First-principles data

formula  symmetry  system  theory  remark  result
cubic boron nitride  F-43m, No. 216  Cl(i), charge +1, no free-carrier scattering, 1e20 defects/cm³  r2SCAN + T-matrix and Boltzmann transport  this method missed its lab check on dopants that give free carriers; the defect's scattering is probably a little low; rough, as a distortion around the defect is nearly unstable  mean phonon-defect scattering rate from the force-constant change alone (3 THz) 200 ns⁻¹; mean phonon-defect scattering rate from the force-constant change alone (4 THz) 830 ns⁻¹; mean phonon-defect scattering rate from the force-constant change alone (6 THz) 110 ns⁻¹; mean phonon-defect scattering rate from the force-constant change alone (8 THz) 65 ns⁻¹; mean phonon-defect scattering rate from the force-constant change alone (12 THz) 90 ns⁻¹; mean phonon-defect scattering rate from the force-constant change alone (16 THz) 150 ns⁻¹
aluminium nitride  -  Mg(i), neutral, 1e20 defects/cm³  r2SCAN + T-matrix and Boltzmann transport  this method missed its lab check  mean phonon-defect scattering rate from the force-constant change alone (2 THz) 0.93 ns⁻¹; mean phonon-defect scattering rate from the force-constant change alone (3 THz) 6.7 ns⁻¹; mean phonon-defect scattering rate from the force-constant change alone (4 THz) 61 ns⁻¹; mean phonon-defect scattering rate from the force-constant change alone (6 THz) 200 ns⁻¹; mean phonon-defect scattering rate from the force-constant change alone (8 THz) 200 ns⁻¹; mean phonon-defect scattering rate from the force-constant change alone (12 THz) 230 ns⁻¹
beta-gallium sesquioxide  -  N(i), neutral, 1 unpaired electron, 1e20 defects/cm³  PBEsol (partly with r2SCAN force constants) + T-matrix and Boltzmann transport  the same calculation in r2SCAN missed its lab check; leaves out scattering by the defect's spin or reorientation; the longest shear waves are probably too slow  mean phonon-defect scattering rate from the force-constant change alone (1 THz) 0.28 ns⁻¹
ZnTe  F-43m  C on Zn's site, neutral, 1e20 defects/cm³  HSE06 (partly with r2SCAN force constants) + T-matrix and Boltzmann transport  the same calculation in r2SCAN missed its lab check; from a small supercell, whose images affect the defect strongly  mean phonon-defect scattering rate from the force-constant change alone (0.5 THz) 0.41 ns⁻¹; mean phonon-defect scattering rate from the force-constant change alone (1 THz) 16 ns⁻¹; mean phonon-defect scattering rate from the force-constant change alone (1.5 THz) 47 ns⁻¹; mean phonon-defect scattering rate from the force-constant change alone (2 THz) 36 ns⁻¹
gallium monoarsenide  -  Mn(i), charge +2, 5 unpaired electrons, no free-carrier scattering, 1e20 defects/cm³  PBEsol (partly with r2SCAN force constants) + T-matrix and Boltzmann transport  the same calculation in r2SCAN missed its lab check on dopants that give free carriers; the defect's scattering is probably a little low; leaves out scattering by the defect's spin or reorientation  mean phonon-defect scattering rate from the force-constant change alone (0.5 THz) 0.0040 ns⁻¹; mean phonon-defect scattering rate from the force-constant change alone (1 THz) 0.090 ns⁻¹; mean phonon-defect scattering rate from the force-constant change alone (1.5 THz) 2.5 ns⁻¹; mean phonon-defect scattering rate from the force-constant change alone (2 THz) 28 ns⁻¹; mean phonon-defect scattering rate from the force-constant change alone (3 THz) 41 ns⁻¹; mean phonon-defect scattering rate from the force-constant change alone (4 THz) 66 ns⁻¹
zinc monoxide  -  Pt(Zn), charge -1, 1 unpaired electron, Pt relaxed off the site, no free-carrier scattering, 1e20 defects/cm³  HSE06 (partly with r2SCAN force constants) + T-matrix and Boltzmann transport  the same calculation in r2SCAN missed its lab check on dopants that give free carriers; the defect's scattering is probably a little low; leaves out scattering by the defect's spin or reorientation; the longest shear waves are probably too slow  mean phonon-defect scattering rate from the force-constant change alone (0.5 THz) 0.083 ns⁻¹; mean phonon-defect scattering rate from the force-constant change alone (1 THz) 1.6 ns⁻¹
monoclinic hafnium(IV) oxide  P2_1/c, No. 14  N(O), threefold O site, charge +4, 1 unpaired electron, N relaxed off the site, like an interstitial beside a vacancy, no free-carrier scattering, 1e20 defects/cm³  HSE06 (partly with r2SCAN force constants) + T-matrix and Boltzmann transport  the same calculation in r2SCAN missed its lab check on dopants that give free carriers; the defect's scattering is probably a little low; leaves out scattering by the defect's spin or reorientation; the host's anharmonic force constants fit less well than usual  mean phonon-defect scattering rate from the force-constant change alone (1.5 THz) 11 ns⁻¹; mean phonon-defect scattering rate from the force-constant change alone (2 THz) 35 ns⁻¹; mean phonon-defect scattering rate from the force-constant change alone (3 THz) 100 ns⁻¹; mean phonon-defect scattering rate from the force-constant change alone (4 THz) 130 ns⁻¹; mean phonon-defect scattering rate from the force-constant change alone (6 THz) 170 ns⁻¹; mean phonon-defect scattering rate from the force-constant change alone (8 THz) 170 ns⁻¹
indium monoarsenide  -  Gd(In), neutral, 1e20 defects/cm³  HSE06 (partly with r2SCAN force constants) + T-matrix and Boltzmann transport  the same calculation in r2SCAN missed its lab check  mean phonon-defect scattering rate from the force-constant change alone (0.5 THz) 0.25 ns⁻¹; mean phonon-defect scattering rate from the force-constant change alone (1 THz) 9.5 ns⁻¹; mean phonon-defect scattering rate from the force-constant change alone (1.5 THz) 73 ns⁻¹; mean phonon-defect scattering rate from the force-constant change alone (2 THz) 26 ns⁻¹
corundum (aluminum(III) oxide)  -  Fe(i), neutral, 2 unpaired electrons, 1e20 defects/cm³  PBEsol (partly with r2SCAN force constants) + T-matrix and Boltzmann transport  the same calculation in r2SCAN missed its lab check; leaves out scattering by the defect's spin or reorientation  mean phonon-defect scattering rate from the force-constant change alone (2 THz) 5.8 ns⁻¹; mean phonon-defect scattering rate from the force-constant change alone (3 THz) 41 ns⁻¹; mean phonon-defect scattering rate from the force-constant change alone (4 THz) 150 ns⁻¹; mean phonon-defect scattering rate from the force-constant change alone (6 THz) 250 ns⁻¹; mean phonon-defect scattering rate from the force-constant change alone (8 THz) 180 ns⁻¹; mean phonon-defect scattering rate from the force-constant change alone (12 THz) 160 ns⁻¹
cubic diamond (carbon)  -  Fe(i), charge +2, no free-carrier scattering, 1e20 defects/cm³  HSE06 (partly with r2SCAN force constants) + T-matrix and Boltzmann transport  the same calculation in r2SCAN missed its lab check on dopants that give free carriers; from a small supercell, whose images affect the defect strongly  mean phonon-defect scattering rate from the force-constant change alone (4 THz) 26 ns⁻¹; mean phonon-defect scattering rate from the force-constant change alone (6 THz) 900 ns⁻¹; mean phonon-defect scattering rate from the force-constant change alone (8 THz) 270 ns⁻¹; mean phonon-defect scattering rate from the force-constant change alone (12 THz) 230 ns⁻¹; mean phonon-defect scattering rate from the force-constant change alone (16 THz) 180 ns⁻¹; mean phonon-defect scattering rate from the force-constant change alone (24 THz) 170 ns⁻¹
gallium(III) antimonide  -  Cu(Ga), charge -2, no free-carrier scattering, 1e20 defects/cm³  r2SCAN + T-matrix and Boltzmann transport  this method missed its lab check on dopants that give free carriers; the defect's scattering is probably a little low  mean phonon-defect scattering rate from the force-constant change alone (0.5 THz) 0.028 ns⁻¹; mean phonon-defect scattering rate from the force-constant change alone (1 THz) 0.67 ns⁻¹; mean phonon-defect scattering rate from the force-constant change alone (1.5 THz) 5.7 ns⁻¹; mean phonon-defect scattering rate from the force-constant change alone (2 THz) 12 ns⁻¹; mean phonon-defect scattering rate from the force-constant change alone (3 THz) 0.80 ns⁻¹
rhombohedral IGZO  R3m, No. 160  Fe(In), ordered model, charge +2, 3 unpaired electrons, no free-carrier scattering, 1e20 defects/cm³  HSE06 (partly with r2SCAN force constants) + T-matrix and Boltzmann transport  the same calculation in r2SCAN missed its lab check on dopants that give free carriers; the defect's scattering is probably a little low; leaves out scattering by the defect's spin or reorientation; the change in the bonds probably reaches beyond the atoms calculated; the real, disordered material conducts heat much less well  mean phonon-defect scattering rate from the force-constant change alone (1 THz) 0.54 ns⁻¹; mean phonon-defect scattering rate from the force-constant change alone (1.5 THz) 2.9 ns⁻¹; mean phonon-defect scattering rate from the force-constant change alone (2 THz) 9.3 ns⁻¹